Computed values

PBEsol gives calcite-type ScBO3 in R-3c, rhombohedral a G_Hill of 80.70 GPa, a polycrystalline Young's modulus (Hill) of 209.4 GPa, a C11 of 339.3 GPa, a C12 of 136.8 GPa and a C13 of 113.3 GPa.

HSE06@PBE gives Bi2O2Se in I4/mmm, tetragonal a computed minimum vertical band gap of 2.235 eV.

PBEsol predicts that Sn2PbBaO6 in P4/mmm, tetragonal (ε_[100] = -1%, uniaxial) has a length of lattice vector c of 8.223 Å, a D_calc of 8.177 g/cc, an avg. NN distance r_NN of 2.212 Å, a minimum distance from Sn to its nearest neighbors of 2.033 Å, a first-shell Sn bond distance (max.) of 2.078 Å and a ⟨ε_⊥⟩ of 0.253 %.

SCAN predicts that AlBSb2 in R3m (remark: doubtful: it includes the strain energy of another functional's geometry) has a ΔE_f of 0.29 eV atom⁻¹.

LDA gives VTa4TiC4 in C2/m, monoclinic (biaxially strained by +2% in the (001) plane) a computed band gap E_g of 0.00 eV.

PET-OMat-S (machine-learned potential) predicts that Ga2CO in P3m1 has an average volume per atom of 12.8 Å³ per atom.

HSE06+D3(BJ) predicts that a sheet of Sn2Ge2P2IBr (remark: doubtful) has an ionization potential (IP) of 5.47 eV.

PBE gives Sb2SiWO8 in Pm, monoclinic (remark: doubtful: it includes the strain energy of another functional's geometry) a ΔE_f of -1.80 eV atom⁻¹.

r²SCAN+rVV10 predicts that NbTiN2 in R3m has a density of states within about 0.2 eV of the Fermi energy of 0.512 states/eV per atom and a mean Fermi speed of 4.321 10⁵ m/s.

SevenNet-0+D3(BJ) (machine-learned potential) gives Hg2ClI in I4mm a C11 of 15.76 GPa, a C12 of 16.77 GPa, a C13 of 14.02 GPa, a C33 of 59.60 GPa and a C44 of -0.33 GPa.

LDA gives ordered Cs0.5Rb0.5Cl in P-3m1, trigonal (biaxially strained by +1% in the (0001) plane) an average volume per atom of 35.4 Å³ per atom.

PET-OMat-S (machine-learned potential) predicts that NbCrC in P2/m, monoclinic has a compression modulus of 224 GPa.

PBEsol gives IrRu3 in Pmm2, orthorhombic (biaxially strained by -1.5% in the (010) plane) an average volume per atom of 13.2 Å³ per atom.

PET-OMat-S (machine-learned potential) gives NiIrRu2 in P2/m, monoclinic an average volume per atom of 13.4 Å³ per atom.

rev-vdW-DF2 predicts that Mn4SeTe3 in P4mm has a ΔE_f of -0.20 eV atom⁻¹.

LDA predicts that MnPS3 in C2/m, monoclinic (+1.5% uniaxial deformation along [010], cell otherwise fixed) has an average electron effective mass of 1.38 mₑ.

r2SCAN predicts that HgY in Pm-3m, cubic (biaxially strained by +1% in the (001) plane) has a density of states within about 0.2 eV of the Fermi energy of 0.759 states/eV per atom, a mean Fermi speed of 4.819 10⁵ m/s, a ΔE vs. the undeformed cell of 1.596 meV per atom and an average in-plane normal stress (+ tensile, − compressive) of 0.936 GPa.

PBE predicts that TaNaO3 in Pnma, orthorhombic (under 8 GPa) (remark: doubtful: it includes the strain energy of another functional's geometry) has an enthalpy relative to the Pm-3m phase of -35.99 meV per atom.

LAK predicts that Al2CuHgO4 in P-6m2, hexagonal has a magnetic moment of 0.04 μB per atom.

PBEsol gives ScIn2GaO6 in R3 a computed band gap E_g of 2.37 eV.

MACE-MPA-0 (machine-learned potential) predicts that TiTa3O8 in P2/m has a compression modulus of 216 GPa.

vdW-DF-cx predicts that ilmenite-type LiAsO3 in R-3 (remark: doubtful) has a hole effective mass m_h* harmonically averaged over directions of 2.961 mₑ.

PBEsol predicts that Ti2LaNaO6 in Amm2, orthorhombic (biaxially strained by -1.2% in the (010) plane) has a ΔE vs. the undeformed cell of 4.162 meV per atom and an average in-plane normal stress (+ tensile, − compressive) of -4.613 GPa.

r2SCAN predicts that ZrHfCN in P3m1, trigonal (ε_[1-100] = -1.2%, uniaxial) has a density of states within about 0.2 eV of the Fermi energy of 0.284 states/eV per atom, a mean Fermi speed of 5.590 10⁵ m/s, a ΔE vs. the undeformed cell of 2.424 meV per atom and a σ (uniaxial, tension positive) of -5.142 GPa.

PBE+D3(BJ) gives γ-InSe in R3m, rhombohedral (+1.6% uniaxial deformation along [11-20], cell otherwise fixed) a computed minimum vertical band gap of 0.187 eV. Experiment gives unstrained InSe (rhombohedral, R3m) a smallest direct gap of 1.35 eV.

r2SCAN predicts that CrScMg4O7 in P63/mmc, hexagonal has a magnetic moment of 0.23 μB per atom.

PBEsol predicts that ordered Ba0.5Sr0.5TiO3 in Cm, monoclinic (biaxially strained by -1% in the (001) plane) has a first-shell Sr bond distance (max.) of 2.819 Å and a (001) out-of-plane strain of 1.365 %.

SCAN predicts that CdCaO2 in P4/mmm, tetragonal (remark: doubtful: it includes the strain energy of another functional's geometry) has a ΔE_f of -2.29 eV atom⁻¹.

vdW-DF2 predicts that ZnMn2S3 in C2/m, monoclinic (ordered C2/m structure) (remark: not the ground state) has a magnetic moment of 1.52 μB per atom.

r2SCAN gives Ga2PdLi in Fm-3m, cubic a density of states within about 0.2 eV of the Fermi energy of 0.210 states/eV per atom and a mean Fermi speed of 11.31 10⁵ m/s.

MACE-MPA-0 (machine-learned potential) predicts that ordered Ga1.5Al0.5O3 in Cm, monoclinic (biaxially strained by -1.6% in the (100) plane) has an average volume per atom of 10.5 Å³ per atom.

LDA predicts that ordered AlP0.4As0.4Sb0.2 in I-4m2, tetragonal has a D_calc of 3.435 g/cc, an avg. NN distance r_NN of 2.427 Å, a cell length a of 4.004 Å, a length of lattice vector c of 28.25 Å and an average distance from the Al site to its 4 nearest neighbors of 2.452 Å.